First-principles data

Compound; Case; Method; Distance from the Cl solute to the nearest W atom [angstrom]; Distance from the Cl solute to the nearest Si atom [angstrom]; Atoms-in-molecules (AIM) charge of the Cl solute atom [e]; Chlorine solute atomic volume from Voronoi analysis [Å3]
Cl substituting for Si at the (211) twin boundary in C11b WSi2; most stable site, one solute atom per 0.85 nm²; r2SCAN; 2.38; 2.64; -0.70; 15.9